Calculated properties

r2SCAN predicts that indium impurity atoms dissolved in TaSi2 (space group #180) (Δμ_i ≤ 0 and vacancy E_f ≥ 0 as the only bounds on the rich limits, no limits from other compounds) (remark: this method missed its lab check) has an equilibrium activation energy for diffusion by the Si vacancy mechanism, relative to its most stable site (Ta-rich limit) of 2.06 eV and a Si-rich equilibrium activation enthalpy of diffusion via V_Si, with its most stable site as the zero of energy of 2.75 eV. rev-vdW-DF2 predicts that Si3H8(a) → SiH3SiH2SiH2(a) + H(a) on Si-terminated Mo3Si(110) predosed to a coverage of 14.8 F atoms/nm² (cell cross-section 1.35 nm^2) (remark: this method missed its lab check on clean surfaces' barriers; the layer has a lower arrangement that the search missed; the surface itself rearranges; counts from the reactant's rearranged layer; the top may be too high, as its layer is in a higher form than the reactant's; may include a further rebuilding of the surface; it binds differently on the clean surface) has a ΔE_TS relative to the clean surface (gas-phase reference for both) of 2.12 eV. LAK with a full core hole on r2SCAN geometries predicts that an O atom (neighbours Zn at 1.97 Å (which has 4 O), Zn at 1.99 Å (4 O), Zn at 2.01 Å (4 O), Zn at 2.03 Å (4 O)) in amorphous oxide of In and Zn in the atomic ratio 1:5 (defect-free quenched configuration #3, spectral broadening 1 eV, measured ZnO peak used as the energy calibration standard) (remark: not checked against measurements; a learned potential made the glass) has an O K-edge XAS peak cross-section (1st of 2 peaks) of 0.88 Mb and an O K-edge XAS intensity at the top of peak 2 of 2 (as a cross section) of 1.45 Mb. binary-encounter-Bethe (BEB) theory on G0W0 levels//ωB97X-D3(BJ) gives gaseous LaH3 (name: lanthanum trihydride) (remark: not checked against measurements) a total electron-impact ionization cross section at 10 eV of 0.593 Å², a total electron-impact ionization cross section at 12 eV of 2.08 Å², a total electron-impact ionization cross section at 15 eV of 3.91 Å², a total electron-impact ionization cross section at 20 eV of 5.90 Å², a total electron-impact ionization cross section at 30 eV of 7.73 Å² and a total electron-impact ionization cross section at 50 eV of 8.69 Å². RPBE at r2SCAN's lattice gives Si on Al's site next to a vacancy of Al in alpha-Al2O3 (space group R-3c) (charge +1, C3 symmetry, atom: the defect's Si, with 6 O as neighbours) (remark: the ground state's spin is unsure) an Einstein frequency along the stiffest axis (all other atoms fixed) of 438 1/cm. ωB97M-V/SMD//B3LYP-D4 predicts that the aqueous Hf(OH)F2-OHf(OH)3 + H3PO4 reaction (Hf–O cleavage, HfO2 cluster model) (3 additional explicit water molecules, 1 M etchant, pathway in which the metal first binds the incoming group) (remark: this method missed its lab check; no saddle was found, so a constrained structure stands in for it; in ωB97M-V/SMD it lies below a neighboring minimum, so is no barrier from that side; includes the metal's uptake of water; the metal may hold too few waters; forms with a further bridge, which can be much lower, were left out) has a Gibbs free energy change from the isolated reactants to transition state 3 (hafnium–oxygen bond scission) at 25 °C of -116.5 kJ/mol. r2SCAN predicts that an added Rh atom in HfN (space group Fm-3m) (having taken the site of one N, which it pushed off) has a partial charge on rhodium from Bader analysis of -1.46 e, a magnetic moment on the Rh atom of 0 μB, a trace of the relaxation volume tensor of 25.9 Å³, a d_min(Rh-N) of 1.96 Å and a d_min(Rh-Hf) of 2.38 Å. RPBE//r2SCAN+rVV10 predicts that the reaction NH2(surface) + 1/2 F2(g) → F(surface) + 1/2 N2(g) + H2(g) on β-Si3N4(10-10) carrying NH2 at 4.5 per nm² and NH at 4.5 per nm², with 0.8 NH2 per nm² converted to F (1.32 nm^2 surface supercell) (remark: not checked against measurements) has an average reaction energy from zero to this coverage of -3.09 eV. r2SCAN+rVV10 gives the band of the antisymmetric deformation of SiH3 bonded to Ge (2 modes per cell) at the reacting site before the step SiH3* → SiH* + H2(g) (at two bonded surface atoms (Ge-SiH3 and Ge-H)) on otherwise hydrogen-covered silicon (110) face (supercell cross-section 1.3 nm²) (remark: not checked against measurements) a per-cell infrared absorption intensity for light polarized normal to the surface of 3.1 km/mol. rev-vdW-DF2//r2SCAN+rVV10 gives SiMe3F adsorbed on bare monoclinic ZrO2(-111) (coverage 0.75 per nm², reacted: split into SiC3H9 (on O) and F (on Zr), 1 Si-F bond opened) (remark: not checked against measurements; other products may be lower) a reactive adsorption energy from the gas (negative if exothermic) of -1.78 eV. HSE06 predicts that a Si atom (bonded to 4 O at 1.56 to 1.83 Å; 2.9 Å from the defect's centre; 3.4 Å into the amorphous SiO2 from the interface at the C face (000-1) of 4H-SiC) at an O vacancy (charge +2; 4.3 Å into the amorphous SiO2 from the interface at the C face (000-1) of 4H-SiC) in a stack of 4H-SiC with a nitrided SiO2 dielectric on its polar faces (remark: one small model of the interface; atoms move off their sites) has a Si IAO charge (ground state) of 1.86 e. HSE06-D3(BJ)//r2SCAN+rVV10 with a ωB97M-V cluster correction predicts that the etch step (*O)3Si(NH2) + HCl(g) → (*O)2SiCl(NH2) + *OH (HCl breaking the Si-O back bond) on α-cristobalite SiO2(101) with 4.9 NH2 per nm² (1.63 nm² cell) (remark: not checked against measurements; a proton is already shared or passed in the adsorbed state; the surface is metastable, as it has a lower form) has a ΔE_ads prior to reaction (< 0 when bound) of -0.64 eV.